Calculated properties

Ir3O8Ti in R-3, Cl substituting for O (next to 3 Ir), sublattice concentration 1/16 by MVS => density of states within about 0.4 eV of the Fermi level 0.489 states/eV per atom
S2Sn in Fm-3m by GGA-PBEsol => volume 21.7 Å³ per atom
CrCu7 in Fm-3m by DFT-LDA => density of states within about 0.4 eV of the Fermi level 0.417 states/eV per atom, spin polarisation near the Fermi level 0.93 %, largest spin moment on one atom 3.153 μB
Al2MgO4 in I41/amd, Sb substituting for Al, sublattice concentration 1/8 by HSE => substitution energy 8.03 eV
L21 Co2FeSi, Hf substituting for Fe, sublattice concentration 1/8 by HSE => density of states within about 0.4 eV of the Fermi level 0.137 states/eV per atom, spin polarisation near the Fermi level 99.46 %, net spin moment of the cell 44 μB, largest spin moment on one atom 3.325 μB
CoPt2 in I41/amd, (001) surface, 11.4 Å thick film by GGA-PBEsol => surface energy 2.78 J/m²
Au5Ti3 in P4/mmm by HSE => density of states within about 0.2 eV of the Fermi level 0.360 states/eV per atom, spin polarisation near the Fermi level 11.82 %, largest spin moment on one atom 0.854 μB
Bi2Cs2Rb2Zn in R-3m by r2SCAN+SOC => volume 53.2 Å³ per atom
A15 CoV3, Zn substituting for Co, sublattice concentration 1/8 by GGA-PBEsol => substitution energy 1.04 eV
INZn2 in Pnma by BEEF-vdW => calculated band gap 1.78 eV
O8SiSn6 in I-4m2, Pt substituting for Sn, sublattice concentration 1/12 by SG4 => substitution energy 3.80 eV
MgZn4SeS4 in Cm by r²SCAN => electron effective mass 0.19 electron masses
NiY8 in P-62m, neutral native Y interstitial, 27 atoms per supercell by N12 => density of states within about 0.4 eV of the Fermi level 1.282 states/eV per atom
InSbSn in P63mc, Mg substituting for In, 12.5% Mg substitution by r²SCAN => density of states within about 0.4 eV of the Fermi level 0.339 states/eV per atom
ordered ZnSiP1.5As0.5 in C2, Se substituting for As, sublattice concentration 1/4 by r²SCAN => calculated widest gap near the Fermi level 1.313 eV, calculated gap between filled and empty levels 0.000 eV
Ti4MoIr3 in I4/mmm, (100) surface, 4.4 Å film by r2SCAN+SOC => density of states within about 0.2 eV of the Fermi level 0.712 states/eV per atom
Au3Ca2Sr in P4/mmm by HSE (remark: doubtful: it includes the strain energy of another functional's geometry) => formation energy -0.68 eV per atom
Ti2VNb2Cr2 in C2/m by r²SCAN => mean distance from Ti to its 2 nearest neighbours 2.619 Å, mean distance from V to its 2 nearest neighbours 2.581 Å
FeRuSnZr in F-43m, (110) surface, 8.9 Å thick film by PBEsol+DMFT => calculated band gap 0.00 eV
CaO2, (001) film, about 14 Å thick, with Ba for the outermost Ca by HSE => electron affinity 0.55 eV
Co4FePd4 in C2/m by HISS => magnetic moment 1.41 μB per atom
CuGeRh2 in Fm-3m, Fe substituting for Rh, sublattice concentration 1/16 by HISS (remark: doubtful) => density of states within about 0.4 eV of the Fermi level 0.205 states/eV per atom
Na2AgI2Cl in Immm by r²SCAN => elastic Debye temperature 168.7 K
HfZrAg2 in P4mm, (110) surface, 4.8 Å film by r2SCAN+SOC (remark: doubtful: it includes the strain energy of another functional's geometry) => surface energy 1.62 J/m²
Al2AsCuSe2 in I-4m2, (100) surface, 5.9 Å thick film by vdW-DF2 (remark: doubtful: it includes the strain energy of another functional's geometry) => surface energy 0.63 J/m²
Ba5Mg in C2/m, (110) surface, 8.3 Å thick film by mBEEF (remark: doubtful: it includes the strain energy of another functional's geometry) => surface energy 0.37 J/m²
N3NbTiW in P-6, neutral W monovacancy, 36 atoms per supercell, pure elements as reference by SevenNet-0 (machine-learned potential) => formation energy 0.74 eV
Al4RhRu3 in I4/mmm, neutral Al on the Ru site (site 1 of 2), 40 atoms per supercell, pure elements as reference by GGA-PBEsol => formation energy 0.35 eV
zinc-blende GaSb in F-43m, Ta substituting for Ga, 3.7% Ta by r²SCAN => lattice constant a 6.144 Å, mean distance from the doped site to its 4 nearest neighbours 2.720 Å, change in volume per atom 0.602 %
Al2N2TaTi3 in P3m1, C substituting for N (next to 3 Ta and 3 Ti), sublattice concentration 1/8 by r²SCAN => density of states within about 0.4 eV of the Fermi level 0.391 states/eV per atom
ordered Sr2.5Ca0.5Zn2 in P4/mmm by GGA-PBEsol => density of states within about 0.2 eV of the Fermi level 0.775 states/eV per atom, shear modulus (Hill average) 15.64 GPa, Young's modulus (Hill average) 38.56 GPa, elastic constant C11 41.99 GPa, elastic constant C12 15.79 GPa, elastic constant C13 15.08 GPa
AuSb2U in P4/nmm by r²SCAN => density of states within about 0.4 eV of the Fermi level 0.780 states/eV per atom, largest spin moment on one atom 2.422 μB